Calculated properties

Formula, Space group, Case, Theory, Remark, Result
NbWO4, Cmmm, "+1.6% biaxial strain in the (001) plane, other dimensions held", PBE, "doubtful: the average over energy may be far from the value at the Fermi level itself, and can even change the other way", DOS within ~0.2 eV of E_F 0.518 states/eV per atom
tantalum tungsten vanadium phosphide TaWVP3, "Cm, No. 8", -, vdW-DF-cx, -, DOS within ~0.2 eV of E_F 0.429 states/eV per atom
Ta3Al5, Pmmm, +1.5% shear strain between [010] and [001], PBEsol, -, DOS within ~0.2 eV of E_F 0.500 states/eV per atom; E(ε) − E(0) 1.067 meV atom⁻¹; shearing stress (τ) 1.420 GPa
PbSiGe2, "P-4m2, No. 115", +1% uniaxial strain parallel to [110], rSCAN, doubtful, DOS within ~0.2 eV of E_F 0.052 states/eV per atom